crystal, case, theory, Wiberg bond order from Cu to the ligand's O on N, Wiberg bond order from Cu to the ligand's carbonyl O, Wiberg bond order from Cu to water
aqueous [Cu(C2H4NO2)(H2O)], "distorted T-shaped, singlet, ligand bound by 1 O on N and 1 carbonyl O, protonated at amide N; ligand, in any protonation state: acetohydroxamate", ωB97M-V/SMD//B3LYP-D4 with no outer waters, 0.23, 0.07, 0.18